Computed values

HgZn4Se3Te2 (11-20) in R3m, 8.3 Å film by LDA => ionization potential 5.55 eV
indium(II) sulfide in P6_3/mmc, two-dimensional (2D) nanosheet, 2 layers by RPBE+D3(BJ) => computed band gap 1.45 eV [measured: bulk InS (β, orthorhombic, Pnnm): band gap 2.07 eV (indirect)]
ordered PdTe0.5Se1.5 in P2_1 by MACE-MPA-0 (machine-learned potential) => bulk modulus 62 GPa
Sc2Hf2Cu3Ag in I4mm by revPBE => density of states within about 0.4 eV of the Fermi level 1.000 states/eV per atom
tantalum disulphide, In incorporated on the Ta sublattice in a sheet, 25% In by r²SCAN (remark: doubtful: differences from other cells or methods may come from unequal k-meshes, smearings or other settings) => work function 5.33 eV
TaW (010) in Cmme, 9.2 Å film by r²SCAN => surface energy 2.94 J/m²
ordered NaBr0.5Cl0.5 (110) in P4/mmm, 5.8 Å film by PBE+D3(BJ) (remark: doubtful: it includes the strain energy of another functional's geometry) => surface energy 0.26 J/m²
ordered Mg0.5Zn0.5O (11-20) in R-3m, 6.0 Å film by r²SCAN => surface energy 2.02 J/m²